Calculated properties

Task: estimate the r2SCAN+U result for monoclinic BFeH5NO9P2 (space group #14).
Answer: hole mass 6° off the ab-plane normal 2.2 m_e, hole effective mass at 6 degrees from the crystallographic a direction 16 m_e and effective mass of holes in the b direction 21 m_e

Q: What does r2SCAN+U+rVV10 give for trigonal CsFe2I8Tl (space group #147)?
A: The effective mass of holes in the a–b plane is 4.3 m_e and the hole mass parallel to the c-axis is 2.5 m_e.

Q: What does DFT-r2SCAN give for monoclinic F7Pb2Rh (space group #14)?
A: The a-axis hole effective mass is 4.5 m_e, the effective mass of holes in the b direction is 8.9 m_e and the hole mass parallel to the c-axis is 13 m_e.

Task: estimate the r2SCAN+U result for tetragonal CoO4Zn2 (space group #91).
Answer: effective mass of holes in the a–b plane 1.3 m_e

Task: estimate the DFT-r2SCAN result for orthorhombic BNa2O3Tl (space group #59).
Answer: a-axis hole effective mass 0.41 m_e, effective mass of holes in the b direction 1.9 m_e and hole mass parallel to the c-axis 2.9 m_e

Q: What does r2SCAN+rVV10 give for orthorhombic C8H7BF3K (space group #29)?
A: The a-axis hole effective mass is 18 m_e and the hole mass parallel to the c-axis is 23 m_e.

Q: What does r2SCAN+rVV10 give for rhombohedral Ho3K3Se8Zr (space group #166)?
A: The effective mass of holes in the a–b plane is 0.46 m_e and the hole mass parallel to the c-axis is 6.4 m_e.

Task: estimate the r2SCAN+rVV10 result for triclinic C9H6N2S (space group #2).
Answer: hole mass 2° off the ab-plane normal 2.0 m_e, hole effective mass at 10° from [110] 4.1 m_e and hole effective mass at 16° from [1−10] 26 m_e

Task: estimate the r2SCAN+rVV10 result for orthorhombic Br3CdFTl2 (space group #71).
Answer: a-axis hole effective mass 0.54 m_e, effective mass of holes in the b direction 0.55 m_e and hole mass parallel to the c-axis 1.2 m_e

Q: What does r2SCAN+U+rVV10 give for triclinic Cl5CuFe (space group #2)?
A: The hole effective mass at 27° from [111] is 3.2 m_e, the hole effective mass at 5° from [1−1−1] is 6.6 m_e and the hole effective mass at 4° from [1−11] is 10 m_e.

Task: estimate the r2SCAN+rVV10 result for InGaS3 (space group P1).
Answer: effective hole mass along a direction tilted 2° from the normal to the b–c plane 3.0 m_e, hole band mass in a direction inclined at 10° to [001] 7.7 m_e and mh* (18° from b) 9.6 m_e

Task: estimate the r2SCAN+rVV10 result for monoclinic Cs3Dy2Te6Y (space group #12).
Answer: effective mass of holes in the b direction 0.38 m_e, a-axis hole effective mass 0.38 m_e and hole effective mass mh* normal to the (001) plane 2.7 m_e

Task: estimate the r2SCAN+rVV10 result for monoclinic C12H19NO4 (space group #4).
Answer: effective mass of holes in the b direction 17 m_e and a-axis hole effective mass 28 m_e

Task: estimate the DFT-r2SCAN result for GSO (Gd2O5Si).
Answer: effective mass of holes in the b direction 5.0 m_e, hole band mass in a direction inclined at 8° to [001] 5.2 m_e and effective hole mass along a direction tilted 8° from the normal to the b–c plane 26 m_e

Q: What does DFT-r2SCAN give for Ga2O3 (space group Pbcn)?
A: The hole mass parallel to the c-axis is 2.8 m_e, the effective mass of holes in the b direction is 3.4 m_e and the a-axis hole effective mass is 4.5 m_e.

Q: What does r2SCAN+U give for tetragonal FeGaNiO4 (space group #91)?
A: The effective mass of holes in the a–b plane is 4.0 m_e and the hole mass parallel to the c-axis is 2.0 m_e.